Calculated properties

Task: estimate the DFT-PBEsol result for an ordered Mg₀.₅Hg₀.₅S(100) slab (Pna2₁, no. 33) (7.1 Å film).
Answer: surface energy 0.37 J/m2

Q: What does DFT-PBEsol give for BaMg (P4/mmm, no. 123)?
A: The density of states within about 0.2 eV of the Fermi level is 0.860 states/eV per atom and the mean Fermi velocity is 4.948 10⁵ m/s.

Task: estimate the DFT (r2SCAN) result for CrAu3 (I4/mmm).
Answer: lattice constant a 4.116 Å and lattice constant c 7.995 Å

Task: estimate the DFT-PBEsol result for the (11-20) surface of Ga3B2NP4 (R3m) (6.9 Å film).
Answer: computed band gap 0.82 eV

Task: estimate the DFT-PBEsol result for ordered Cs₀.₅Rb₀.₅Ag₃S₂ (C2/m, no. 12).
Answer: bulk modulus 13 GPa

Q: What does WC give for BeZnS₂ (Pmn2₁, no. 31) (remark: doubtful)?
A: The hole mass (harmonic mean over directions) is 0.736 m_e.

Q: What does DFT-PBEsol give for Pt substituting for Mn in Ca2MnSbO6 (P21/m) (1 in 4) (remark: not the ground state)?
A: The substitution energy is 3.86 eV.

Task: estimate the DFT (r2SCAN) result for LaCuAuGe2 (I-4m2).
Answer: lattice constant a 4.317 Å and lattice constant c 10.48 Å

Q: What does DFT-PBEsol give for substitutional Ga on the Al site in LaYAl₂ (P4/mmm, no. 123) (1 in 16)?
A: The density of states within about 0.4 eV of the Fermi level is 0.510 states/eV per atom.

Task: estimate the mBEEF result for ordered BaMgSi₀.₅Ge₀.₅ (Pmc2₁, no. 26).
Answer: volume 27.9 Å³/atom

Task: estimate the DFT-PBEsol result for a neutral Pt monovacancy in Pt₃Te₈ (R3̄, no. 148) (33-atom cell, Te-rich).
Answer: defect formation energy 0.22 eV

Q: What does r2SCAN+D3(BJ)-ATM give for substitutional Bi on the S site (site 2 of 6) in Hg₂Zn₅S₆Te (R3m, no. 160) (1 in 18) (remark: doubtful: it includes the strain energy of another functional's geometry)?
A: The substitution energy is 2.04 eV.

Q: What does DFT (r2SCAN) give for a Sc₃Pt₂(101̄0) slab (P3̄m1, no. 164) (3.9 Å film)?
A: The mean distance to the nearest neighbour is 2.575 Å, the distance between the film's outermost nuclei is 2.673 Å and the shortest distance between two atoms is 2.538 Å.

Q: What does hybrid DFT (HSE06) give for Ti2MnIr2CuGa2 (P-4m2)?
A: The density of states within about 0.4 eV of the Fermi level is 0.241 states/eV per atom.

Q: What does MVS give for Co2PtNi (P4/mmm)?
A: The density of states within about 0.4 eV of the Fermi level is 0.943 states/eV per atom, the spin polarisation near the Fermi level is -76.64 % and the largest spin moment on one atom is 2.032 μB.

Q: What does hybrid DFT (HSE06) give for a Sr₃Pt₄Ge₂(001) slab (C2/m, no. 12) (8.5 Å film)?
A: The work function is 3.64 eV.